DFT results

Sn3GeSe4 in Pm by DFT-LDA => computed widest gap near the Fermi level 0.508 eV, computed gap between filled and empty levels 0.508 eV
NaLiBe₂Sb₂ in P4mm by DD-RSH-CAM => computed band gap 1.2 eV
MnRh₂Ga in P4/mmm by DFT (PBEsol) => density of states within about 0.4 eV of the Fermi level 0.485 states/eV per atom, spin polarisation near the Fermi level 56.84 %, largest spin moment on one atom 3.477 μB
NbNiGe in I4/mmm, (001) facet, slab thickness = 12.9 Å by r2SCAN meta-GGA => density of states within about 0.2 eV of the Fermi level 0.767 states/eV per atom
ZrRu₂Sn in P4/mmm, neutral O interstitial (Oᵢ), calculated in a cell of 32 atoms by HSE06 hybrid DFT => computed gap between filled and empty levels 0.061 eV
InAlBSb₃ in Imm2, (010) facet, slab thickness = 4.2 Å by HSE06 hybrid DFT => ionization potential 4.8 eV
Hg2OCl in C2/c, neutral O vacancy, 32-atom cell by HSE06 hybrid DFT => computed widest gap near the Fermi level 2.111 eV, computed gap between filled and empty levels 2.111 eV
Sn₃Se₄, sheet by DFT-LDA => work function 5.4 eV